## Zr10Ge6C [P-31m, No. 162]
r2SCAN results
interband ε2 (3 eV): 15
interband ε2 (5 eV): 13

## Rh2CuInB [P4/mmm, No. 123]
r2SCAN results
mean interband ε2 from 800 to 2500 nm: 15

## Hf4Co3Ru [I4/mmm, No. 139]
r2SCAN results
bulk modulus: 163 GPa

## YPt6Sb [P4/mmm]
r2SCAN results
mean Bader charge (Y): 1.81 e
mean Bader charge (Pt): -0.48 e
mean Bader charge (Sb): 1.06 e

## Sr2RhPdH6 [I4/mmm, No. 139]
r2SCAN results
sunlight absorbed by an opaque piece: 41 %
daylight through a 10 nm film: 66 %
width of hyperbolic range: 0.18 eV
mean interband ε2 from 800 to 2500 nm: 17

## YbCo2 [Fd-3m]
r2SCAN results
interband ε2 (0.5 eV): 56
interband ε2 (0.75 eV): 57
interband ε2 (1 eV): 63
interband ε2 (1.25 eV): 46
interband ε2 (1.5 eV): 34
interband ε2 (2 eV): 25

## Sr3SiP4 [Pnma, No. 62]
r2SCAN results
calculated band gap: 1.58 eV

## Sr3As2 [P-3m1, No. 164]
HSE06 results
calculated least direct gap: 1.41 eV
calculated band gap with spin-orbit coupling: 1.26 eV